1. O dangling bond (backed by one Si) with F in place of the O near the interface of SiO2 on the polar faces of 4H-SiC, 3.3 Å into the amorphous SiO2 from interface 1, the Si face, (0001), of 4H-SiC against SiO2: HISS (remark: one site in one model; shallow levels aren't counted) stable charge across the gap of 4H-SiC 0.00 e